## antiferrodistortive strontium titanium trioxide, W_Ti defect, substitution level 1/8
AM05 results
remark: doubtful: it includes the strain energy of another functional's geometry
substitution energy: 3.47 eV

## orthorhombic intermetallic Zr5Al2Sn (space group Fmmm), Sc_Zr defect (14-fold site), substitution level 1/20
HSE results
substitution energy: 0.03 eV

## wolframite-type NiMoO4 (space group P2/c), Fe substituting for Ni, 1 in 4
r²SCAN+rVV10 results
remark: not the ground state
substitution energy: -0.46 eV

## SrCaInN (space group Cmcm), Pb substituting for Ca, 1 in 8
HSE results
substitution energy: 1.79 eV